{"compound": "HfS2", "system": "Nb at the Hf position (Nb_Hf) in a sheet, sublattice concentration 1/16", "method": "r²SCAN", "total magnetization of the cell [μ_B]": 1, "largest local spin magnetic moment μ_spin [μ_B]": 0.565}
{"compound": "Cs2NbSeCl5", "space_group": "I4mm", "system": "Br at the Se position (Br_Se), sublattice concentration 1/4", "method": "r2SCAN+D3(BJ)-ATM", "total magnetization of the cell [μ_B]": 1, "largest local spin magnetic moment μ_spin [μ_B]": 0.717}
{"compound": "RbTlI2", "space_group": "R-3m", "system": "Pb at the Tl position (Pb_Tl), sublattice concentration 1/7", "method": "PBEsol+SOC", "remark": "doubtful", "total magnetization of the cell [μ_B]": 0.106, "largest local spin magnetic moment μ_spin [μ_B]": 0.009}
{"compound": "hexagonal La2O3", "space_group": "P-3m1", "system": "Eu at the La position (Eu_La), sublattice concentration 1/18", "method": "r²SCAN", "total magnetization of the cell [μ_B]": 6, "largest local spin magnetic moment μ_spin [μ_B]": 6.053}
{"compound": "NaHF2", "space_group": "Pnnm", "system": "Cd at the Na position (Cd_Na), sublattice concentration 1/8", "method": "r²SCAN", "total magnetization of the cell [μ_B]": 1, "largest local spin magnetic moment μ_spin [μ_B]": 0.387}
{"compound": "rhombohedral MoS2", "system": "Rh at the Mo position (Rh_Mo), sublattice concentration 1/16", "method": "r2SCAN+rVV10", "total magnetization of the cell [μ_B]": 3, "largest local spin magnetic moment μ_spin [μ_B]": 0.606}
{"compound": "Ba2FeTaO6", "space_group": "Fm-3m", "system": "Ni at the Fe position (Ni_Fe), sublattice concentration 1/4", "method": "GGA-PBEsol", "remark": "not the ground state", "total magnetization of the cell [μ_B]": 16, "largest local spin magnetic moment μ_spin [μ_B]": 3.825}
{"compound": "BSeS", "space_group": "P-1", "system": "neutral Li at an interstitial site (Li_i), simulation box of 36 atoms", "method": "mBEEF", "total magnetization of the cell [μ_B]": 1, "largest local spin magnetic moment μ_spin [μ_B]": 0.359}
{"compound": "palmierite-type Ba3Nb2O8", "space_group": "R-3m", "system": "As substituting for O (2-fold site), 1 in 16", "method": "DFT-LDA", "total magnetization of the cell [μ_B]": 1, "largest local spin magnetic moment μ_spin [μ_B]": 0.666}
{"compound": "3R-ScCuO2", "system": "Cd at the Sc position (Cd_Sc), sublattice concentration 1/13", "method": "GGA-PBEsol", "total magnetization of the cell [μ_B]": 1, "largest local spin magnetic moment μ_spin [μ_B]": 0.084}
{"compound": "Mg2SiO4", "space_group": "P-3m1", "system": "H substituting for O (site 1 of 2), 1 in 24", "method": "GGA-PBEsol", "total magnetization of the cell [μ_B]": 1, "largest local spin magnetic moment μ_spin [μ_B]": 0.144}
{"compound": "Cs2KMoF6", "space_group": "Fm-3m", "system": "Ra at the Cs position (Ra_Cs), sublattice concentration 1/6", "method": "r²SCAN", "total magnetization of the cell [μ_B]": 8, "largest local spin magnetic moment μ_spin [μ_B]": 1.959}
{"compound": "ordered In0.5Ga0.375Al0.125As", "space_group": "Pm", "system": "neutral In vacancy (V_In) (site 3 of 4), simulation box of 32 atoms", "method": "r²SCAN", "total magnetization of the cell [μ_B]": 0.926, "largest local spin magnetic moment μ_spin [μ_B]": 0.333}
{"compound": "RbAuTe", "space_group": "P6_3/mmc", "system": "Sb at the Te position (Sb_Te), sublattice concentration 1/8", "method": "GGA-PBEsol", "remark": "doubtful", "total magnetization of the cell [μ_B]": 0.327, "largest local spin magnetic moment μ_spin [μ_B]": 0.031}
{"compound": "Ba3Zn2P4", "space_group": "C2/m", "system": "In at the Zn position (In_Zn), sublattice concentration 1/8", "method": "r2SCAN+D3(BJ)", "remark": "doubtful", "total magnetization of the cell [μ_B]": 0.330, "largest local spin magnetic moment μ_spin [μ_B]": 0.015}
{"compound": "CaHOAt", "space_group": "C2/m", "system": "Se at the At position (Se_At), sublattice concentration 1/8", "method": "DD-RSH-CAM", "remark": "doubtful", "total magnetization of the cell [μ_B]": 0.000, "largest local spin magnetic moment μ_spin [μ_B]": 0.254}
{"compound": "K4AuCl3", "space_group": "Pm-3m", "system": "S substituting for Cl, 1 in 12", "method": "DFT-LDA", "total magnetization of the cell [μ_B]": 1, "largest local spin magnetic moment μ_spin [μ_B]": 0.781}
{"compound": "AgTl2AsSe4", "space_group": "P1", "system": "neutral As on the Se site (As_Se) (site 3 of 4), simulation box of 32 atoms", "method": "GGA-PBEsol", "total magnetization of the cell [μ_B]": 0.994, "largest local spin magnetic moment μ_spin [μ_B]": 0.167}
{"compound": "chalcopyrite AgAlS2", "space_group": "I-42d", "system": "Mo at the Ag position (Mo_Ag), sublattice concentration 1/8", "method": "r²SCAN", "total magnetization of the cell [μ_B]": 5, "largest local spin magnetic moment μ_spin [μ_B]": 3.308}
{"compound": "MgCu2P2O8", "space_group": "C2", "system": "neutral O vacancy (V_O) (site 2 of 4), simulation box of 52 atoms", "method": "r²SCAN", "remark": "doubtful: two programs disagree under PBEsol", "total magnetization of the cell [μ_B]": 8}
{"compound": "Ga3Al4BN8", "space_group": "Cm", "system": "neutral Al vacancy (V_Al) (site 2 of 3), simulation box of 32 atoms", "method": "PBEsol+SOC", "total magnetization of the cell [μ_B]": 1.001, "largest local spin magnetic moment μ_spin [μ_B]": 0.363, "highest atom-resolved orbital moment m_L in absolute value [μ_B]": 0.000}
{"compound": "Ca2CoWO6", "space_group": "P21/c", "system": "neutral O vacancy (site 1 of 3), 40-atom cell", "method": "r²SCAN", "total magnetization of the cell [μ_B]": 10, "largest local spin magnetic moment μ_spin [μ_B]": 2.512}
{"compound": "NaBe4As3", "space_group": "R-3m", "system": "neutral As vacancy (V_As) (4-fold site), simulation box of 32 atoms", "method": "BEEF-vdW", "total magnetization of the cell [μ_B]": 0.998, "largest local spin magnetic moment μ_spin [μ_B]": 0.163}
{"compound": "Ga3Al2As3Sb2", "space_group": "Imm2", "system": "neutral As interstitial, 30-atom cell", "method": "GGA-PBEsol", "remark": "doubtful", "total magnetization of the cell [μ_B]": 0.262, "largest local spin magnetic moment μ_spin [μ_B]": 0.034}